We ran the bands' velocities (r2SCAN, with PBEsol's spin-orbit correction) on Zr4PbC3 [R-3m] and found that its ħω_p (r2SCAN, incl. any SOC correction) is 3.98 eV. We ran the bands' velocities (r2SCAN, with PBEsol's spin-orbit correction) on thorium dodecaboride (ThB12) [Fm-3m] and found that its ħω_p (r2SCAN, incl. any SOC correction) is 5.85 eV. We ran the bands' velocities (r2SCAN, with PBEsol's spin-orbit correction) on HfNiBe4 [P-6m2] and found that its ħω_p (r2SCAN, incl. any SOC correction) is 4.46 eV. We ran the bands' velocities (r2SCAN, with PBEsol's spin-orbit correction) on SrLa3Te4 [Cmmm] and found that its ħω_p (r2SCAN, incl. any SOC correction) is 3.75 eV. When TaW7 [P4/mmm] is calculated with the bands' velocities (r2SCAN, with PBEsol's spin-orbit correction), the ħω_p (r2SCAN, incl. any SOC correction) is 5.82 eV. We ran the bands' velocities (r2SCAN, with PBEsol's spin-orbit correction) on Hf2CBi [P63/mmc] (spin-orbit: if heavy) and found that its ħω_p (r2SCAN, incl. any SOC correction) is 5.30 eV. When Sc4GeTe3 [R3m] (spin-orbit: if heavy) is calculated with the bands' velocities (r2SCAN, with PBEsol's spin-orbit correction), the ħω_p (r2SCAN, incl. any SOC correction) is 2.72 eV. We ran the bands' velocities (r2SCAN, with PBEsol's spin-orbit correction) on Zr6ZnBi2 [P-62m] and found that its ħω_p (r2SCAN, incl. any SOC correction) is 2.55 eV. When Y2Ir2Ge [C2/c] is calculated with the bands' velocities (r2SCAN, with PBEsol's spin-orbit correction), the ħω_p (r2SCAN, incl. any SOC correction) is 2.25 eV. When Hf2Ge [I4/mcm] is calculated with the bands' velocities (r2SCAN, with PBEsol's spin-orbit correction), the ħω_p (r2SCAN, incl. any SOC correction) is 3.74 eV. When Ta2MoS6 [Cm] is calculated with the bands' velocities (r2SCAN, with PBEsol's spin-orbit correction), the ħω_p (r2SCAN, incl. any SOC correction) is 2.66 eV. When CsTi3Bi5 [P6/mmm] is calculated with the bands' velocities (r2SCAN, with PBEsol's spin-orbit correction), the ħω_p (r2SCAN, incl. any SOC correction) is 3.44 eV. When Hf2ZrSb [Cmcm] is calculated with the bands' velocities (r2SCAN, with PBEsol's spin-orbit correction), the ħω_p (r2SCAN, incl. any SOC correction) is 3.55 eV. When BaAuSn [Imm2] is calculated with the bands' velocities (r2SCAN, with PBEsol's spin-orbit correction), the ħω_p (r2SCAN, incl. any SOC correction) is 2.10 eV. When Ti2Ta2C3 [C2/m] is calculated with the bands' velocities (r2SCAN, with PBEsol's spin-orbit correction), the ħω_p (r2SCAN, incl. any SOC correction) is 2.53 eV. We ran the bands' velocities (r2SCAN, with PBEsol's spin-orbit correction) on PaSc3Pd12 [P4/mmm] and found that its ħω_p (r2SCAN, incl. any SOC correction) is 3.04 eV.